DFT (PBEsol) run on Cs2PbF6 in P-3m1, at 3 GPa finished: volume = 17.9 Å³ per atom
DFT (LDA) run on monoclinic Ge2 S3 Se1 in Pm, +2% isotropic strain within the (100) plane finished: volume = 19.7 Å³ per atom